First-principles data

r2SCAN+rVV10 predicts that tricarbonyl(trimethylenemethane)ruthenium adsorbed on a full inhibitor layer of aniline (bound by aniline + OH* → C6H6N* + H2O; 4.2 per nm²) on Cu2O(100) with 5.6 bridging OH per nm² (a model of copper's native oxide) (1.43 nm² cell) (remark: not checked against measurements) has a molecular adsorption energy (negative if bound) of -0.52 eV.